Calculated properties

When Ti–O bond scission in Ti(OH)2F-OTi(OH)3, a molecular model of TiO2, via acidic hydrolysis with H3O⁺ in water (3 additional explicit water molecules, 1 M etchant, hydrolysis) is calculated with PBE0-D3(BJ)/SMD//B3LYP-D4 (remark: this method missed its lab check; the metal has fewer neighbors than in many solids, so may react far more easily than its film; the metal may hold too few waters; ωB97M-V's barriers on metals are below measured ones; forms with a further bridge, which can be much lower, were left out), the overall free-energy barrier ΔG‡ (25 °C, largest climb from the reactants or any earlier minimum) is 36.9 kJ mol⁻¹ and the log10 k (Eyring, per bond, k in s⁻¹, 25 °C, 1 M etchant) is 6.3.

When the reaction MoCp2* → Mo(Cp)* + (Cp)* on Mo/N-terminated β-Mo2N(001) is calculated with rev-vdW-DF2 (remark: this method puts whole depositions too far uphill), the reaction energy E_rxn, non-interacting separate adsorbates is 0.05 eV.

We ran r²SCAN on LuPtSn (P-62m) (r2SCAN structure) and found that its average Fermi velocity is 5.77 ×10⁵ m/s.

When the complex formation step AgCl(H2O)2 + Cl⁻ ⇄ AgCl2⁻ + 2 H2O in aqueous medium is calculated with r²SCAN-D4/SMD//B3LYP-D4 with no outer waters (remark: the same calculation in ωB97M-V/SMD missed its lab check; the method's mean absolute error on like measurements is 8.8 log units), the decadic logarithm of the complexation constant at 25 °C is 11.9.

When the reaction Sn (adatom) + Si (top layer) → Sn (top layer) + Si (adatom) (an adatom's exchange into the top layer) on clean Si(001)-(2×1) under −3.0% biaxial strain (2.22 nm² surface cell) is calculated with RPBE//r²SCAN+rVV10 (remark: not checked against measurements), the E_rxn is 0.66 eV and the ΔE_r to the product at the lowest-energy site found is 0.32 eV.

When aqueous-phase [Pt(SO4)(H2O)3] (square planar, singlet, ligand bound by 1 sulfuryl O; ligand, in any protonation state: sulfate) is calculated with B3LYP-D4/C-PCM with no outer waters, the bond length from Pt to the ligand's sulfuryl O is 2.007 Å, the shortest Pt–O(aqua) bond length is 2.039 Å and the Pt–H2O bond length (max) is 2.072 Å.

We ran r²SCAN on an O atom (bonded to 2 Ga and 1 Zn at 1.81 to 1.97 Å) in gallium zinc oxide (amorphous, 5 Ga per 1 Zn) (pristine, quenched model 2) (remark: such values missed their lab check; a learned potential made the glass) and found that its C_Q(¹⁷O) is 5.18 MHz and its quadrupolar asymmetry is 0.40.

We ran optB88-vdW//rev-vdW-DF2 on the elementary step CH3CHCH2* + * → CH3CHCH* + H* on Ni(111) (remark: not checked against measurements) and found that its reaction energy E_rxn, non-interacting separate adsorbates is 0.01 eV.

When an O atom (bonded to 1 In, 1 Ga and 2 Zn; 3.43 Å from the defect) at an O vacancy holding two H (charge +2; as one H on metal and a hydroxyl; the missing O was bonded to 3 In and 1 Ga; nearest metals In at 2.1 Å, In at 2.2 Å, Ga at 2.3 Å, In at 2.4 Å and Ga at 3.4 Å) in non-crystalline InGaZnO4 is calculated with LAK on r²SCAN geometries (remark: such values missed their lab check; a learned potential made the glass), the C_Q(¹⁷O) is -2.44 MHz.

When one In-for-Al substitution 1.1 Å deep in Al3Ti(110) with Al termination is calculated with rev-vdW-DF2, the vertical position of In above the clean surface's outermost atoms is -0.82 Å, the deviation of the indium atom from the regular lattice position is 0.29 Å, the In–Ti NN distance is 2.77 Å, the In–Al NN distance is 2.79 Å, the atoms-in-molecules (AIM) charge of indium is -0.80 e and the maximum atomic displacement d_max in the host is 0.13 Å.

When the reaction RhCp(CO)2(g) + 5 (CH3)2NNH2(g) → Rh(s) + 5 CH3NCH2(g) + 5 HCN(g) + 2 CO(g) + 15/2 H2(g) is calculated with ωB97M(2) with measured sublimation enthalpies (remark: the same calculation in ωB97M-V missed its lab check), the enthalpy of reaction at 298 K is 6.85 eV.

We ran rev-vdW-DF2 on SiCl2CH3 adsorbed on the Si-terminated (112) surface of tetragonal MoSi2 (remark: some starts fell apart, so it may be short-lived) and found that its shortest Si-Si bond length at the adsorbate/surface interface is 2.34 Å, its intra-adsorbate C–H bond length is 1.10 Å, its intra-adsorbate C–Si bond length is 1.86 Å and its intra-adsorbate Si–Cl bond length is 2.09 Å.